crystal & symmetry & system & functional & remark & site spin magnetisation (Voronoi-cell integration) [electrons] \\
\hline
rutile SnO$_{2}$ & - & nearest-neighbor $\mathrm{Ga_{Sn}}$–$\mathrm{Ga_{Sn}}$ pair, charge -1, spin 1/2, about Cs symmetry, nucleus: Sn with 6 O at 2.06 to 2.09 Å, 4.76 Å from the atom with the most spin, mean of 2 alike & DD-PBE0 on HSE06 geometries & - & 0.000 \\
alpha-GaN & - & nearest-neighbor $\mathrm{As_{N}}$–$\mathrm{Fe_{Ga}}$ pair, charge -1, spin 2, about C1 symmetry, nucleus: Fe with 3 N at 1.98 to 2.08 Å and 1 As at 2.31 Å, part of the defect and with the most spin & DD-PBE0 on HSE06 geometries & - & 3.480 \\
zinc-blende GaP & F-43m & Cr on Ga's site, charge 0, spin 3/2, about C3v symmetry, nucleus: Ga with 4 P at 2.36 to 2.38 Å, 3.83 Å from the atom with the most spin, mean of 6 alike & DD-PBE0 on HSE06 geometries & - & 0.007 \\
c-In$_{2}$O$_{3}$ & - & nearest-neighbor $\mathrm{Ti_{In}}$–$\mathrm{Zn_{In}}$ pair, charge +1, spin 1/2, on the In site with 6 O at a mean 2.19 Å and the In site with 6 O at a mean 2.19 Å, about C1 symmetry, nucleus: Ti with 6 O at 1.88 to 2.16 Å, part of the defect, 5.7 Å from the atom with the most spin & DD-PBE0 on HSE06 geometries & a lower, rearranged state exists & 0.000 \\